Computed values

| Compound | Case | Functional | Remark | Fermi level above the conduction band edge (undoped host with as many electrons in rigid bands) [eV] | Density of states at the Fermi level (undoped host with as many electrons in rigid bands) [per eV per cm³] |
|---|---|---|---|---|---|
| ZnSe (F-43m) with Cl on 3.12% of the Se sites (6.9×10²⁰ cm⁻³) | periodic array of neutral dopants, at the undoped r2SCAN lattice, no spin-orbit coupling | HSE06 on r²SCAN geometries | not checked against measurements | 1.194 | 1.7e+21 |